DFT results

MACE-MPA-0 (machine-learned potential) run on rhombohedral GeBiSbTe₄ (R3m, rhombohedral) finished: elastic stiffness c44 = 6.91 GPa
PBE+D3(BJ) run on orthorhombic SnLi₄SiP₄ (Amm2, orthorhombic) finished: density of states within about 0.2 eV of the Fermi energy = 0.208 states/eV per atom